Computed values

DD-r2SCAN gives a P-for-O substitution in monoclinic gallium oxide (at the O site with 4 Ga neighbors (average distance 2.01 Å), spin moment 0 μB in the +5 charge state and 1 μB in the +4 charge state) (remark: it has rearranged away from the named sites; the same atoms are lower as another defect; one charge is never the lowest (negative U); an unsure charge correction; the host also self-traps holes; such values missed their lab check) an Eem for hole capture at q = +4 (vertical, if radiative) of 1.05 eV.
RPBE//r2SCAN+rVV10 predicts that the ligand transfer O* + SiF4 → O-SiF3* + F*, which hands F to a top Zn atom (originally bonded to 3 O) on bare (101̄0) surface of wurtzite ZnO (A = 1.34 nm² per surface cell) (remark: not checked against measurements; a higher saddle may lie on the way; the saddle covers only a later part of the step; the saddle covers only part of the step) has an activation energy of the reverse reaction of 0.08 eV.
harmonic transition-state theory on optB88-vdW//rev-vdW-DF2 predicts that *N₂H₄ → *NH₂NH + *H on Ru(0001) predosed with chlorine to 5.9 atoms nm⁻² (lateral cell area: 1.02 nm²) (remark: the same calculation in rev-vdW-DF2 missed its lab check on clean surfaces' barriers) has a lg(k_fwd/s⁻¹) at 200 °C of 2.2, a lg(k_fwd/s⁻¹) at 300 °C of 4.2, a lg(k_fwd/s⁻¹) at 400 °C of 5.6 and a log10(k_rev/s⁻¹) at 300 °C, per site at unit coverages of 3.9.
r2SCAN on HSE06 geometries predicts that a pair made of a La-for-Hf substitution and a C-for-O substitution in monoclinic hafnium oxide (charge -2, spin 1/2, on the O site with 4 Hf at a mean 2.20 Å, about C1 symmetry, nucleus: O with 4 Hf at 2.09 to 2.34 Å, 2.65 Å from the atom with the most spin) (remark: the sign means little, as η is near 1) has a ¹⁷O quadrupole coupling constant of -0.89 MHz.